Simulation summary

crystal; symmetry; case; functional; remark; result
MgCd6SeTe6; R3m; Zn substituting for Cd (site 4 of 6), 5.56% Zn; PBE0; doubtful: differences from other cells or methods may come from unequal k-meshes, smearings or other settings; "calculated widest band gap in the vicinity of the Fermi level 2.237 eV; calculated ε(lowest unoccupied) − ε(highest occupied) 2.237 eV"
intermetallic Rb3Bi; -; (110) slab, approx. thickness 10 Å, K instead of the outermost Rb; DFT-PBEsol; -; "average nearest-neighbour interatomic distance 3.700 angstrom; distance between the outermost atomic planes 6.828 angstrom; substituent–host NN distance in the slab 3.679 angstrom"
Al2As2GaP; Imm2; (0 1 0)-oriented surface, 5.9 Å thick film; DFT-PBEsol; -; surface energy per unit area 0.90 J/m²
intermetallic Sc3Ru2Al; P4/mmm; (1 1 0)-oriented surface, 9.1 Å thick film; DFT-HSE06; doubtful; D(E) averaged from about 0.2 eV below to about 0.2 eV above E_F 0.464 states/eV per atom
HfTi2VN4; P4mm; neutral N vacancy (next to 1 Hf, 1 Ti and 4 V), 32-atom cell; DFT-r2SCAN; -; "average outward displacement of the defect's nearest neighbors -0.117 angstrom; largest displacement of a host atom 0.151 angstrom"
Mg3HfTi2N6; C2/m; -; DSH; -; "calculated widest band gap in the vicinity of the Fermi level 1.765 eV; calculated ε(lowest unoccupied) − ε(highest occupied) 1.765 eV"
ScHf2Zr3N6 (scandium hafnium zirconium nitride); C2/m; (0 1 0)-oriented surface, 9.6 Å thick film; HISS; doubtful: it includes the strain energy of another functional's geometry; surface energy per unit area 3.21 J/m²
Hf3TiN2; Amm2; neutral N vacancy (next to 4 Hf and 2 Ti), 24-atom cell; DFT-r2SCAN; -; D(E) averaged from about 0.4 eV below to about 0.4 eV above E_F 0.480 states/eV per atom
Cr2CoGaO6 (chromium cobalt gallium oxide); R3; Ni incorporated on the Co sublattice (NiCo), x_Ni = 14.3%; DFT-r2SCAN; -; "M_tot per cell 55 Bohr magnetons; highest spin moment of any atom 2.496 Bohr magnetons"
RhTaO4; P2/c; (001) surface, 7.7 Å film; BEEF-vdW; doubtful: it includes the strain energy of another functional's geometry; surface energy per unit area 1.61 J/m²
GaPb5STe5; P1; two widely spaced dopants; DFT-PBEsol; doubtful: the reference from which the result counts may be unsound; pair association energy (negative favors association) -0.262 eV
intermetallic FeCo4Ni4; I4/mmm; (0 0 1)-oriented surface, 5.2 Å thick film; PET-OMat-S (machine-learned potential); -; surface energy per unit area 2.52 J/m²